Crystal; Space group; Method; Result
Sc4PtZnAlGa; R3m; r²SCAN; "density ρ 5.972 g/cm³; ⟨d_NN⟩ 2.804 Å; unit cell dimension a 4.710 Å; c-axis length 23.32 Å; average of the 8 shortest interatomic distances from the Pt site 2.884 Å"
Ru4Cu; Immm; PBEsol; DOS within ~0.2 eV of E_F 1.019 states/eV per atom
KHTeO3; P-1; r²SCAN; electron effective mass m* 1.09 m0
Cs4CdIn2Cl12; R-3m; PBEsol; electron effective mass m* 0.33 m0